First-principles data

| Formula | Case | Functional | Remark | Quadrupole coupling C_Q of ⁶⁷Zn [MHz] |
|---|---|---|---|---|
| a-InGaZnO4 model prepared by cooling at 3 K/ps | Zn atom (bonded to 4 O at 1.88 to 2.22 Å), pristine, quenched model 2 | LAK on r²SCAN geometries | such values missed their lab check; a learned potential made the glass | 33.1 |